According to RPBE//r2SCAN+rVV10, the reaction O-Fe(C5H5)* + H2 → O-FeH* + CpH (co-reactant's ligand exchange; following O-H* + FeCp2 → O-Fe(C5H5)* + CpH; the grafted Fe is bonded to one O and one OH of the surface) on α-cristobalite SiO$_2$(101) with single silanols (one OH per surface Si) at 4.9 per nm² (1.63 nm² supercell) (remark: r2SCAN+rVV10 missed its lab check on barriers) has an E$_a$ from the adsorbed state of 0.91 eV, a transition-state energy relative to the separated reactants of 1.10 eV, an E$_b$,rev referenced to the adsorbed products of 0.74 eV and an overall activation energy, largest rise from any state to a later one, with desorption included of 1.10 eV.
At the RPBE//r2SCAN+rVV10 level, the etch step (*Ge)(*GeH)2Ge(OCH3) + HF(g) → (*Ge)(*GeH)GeF(OCH3) + *GeH2 (HF breaking the Ge-Ge chain bond) on H-covered Ge(110) with one adatom bound to each topmost Ge (cell area 1.36 nm²) (remark: r2SCAN+rVV10 missed its lab check on barriers) shows an E$_a$ (from the adsorbed state) of 2.18 eV, a transition-state energy relative to the separated reactants of 2.00 eV and a reverse activation energy of 0.81 eV.